Calculated properties

Sn5S2Se3 in R-3m, on the lattice of Pb5S2Se3 | r2SCAN | lowest q = 0 optical phonon frequency ν<sub>opt</sub> (minus sign if imaginary) -100.1 1/cm
Ta-Ir-In compound Ta<sub>3</sub>Ir<sub>2</sub>In<sub>3</sub> in P-62m | PBEsol | bulk elastic modulus 188 GPa
LiAgCaPbBr<sub>6</sub> in R3 | MACE-MPA-0 (machine-learned potential) | E<sub>f</sub> -1.40 eV/atom
barium magnesium sulfide (Ba<sub>2</sub>MgS<sub>3</sub>) in Immm | PBEsol | elastic Debye temperature θ<sub>D</sub> 264.6 K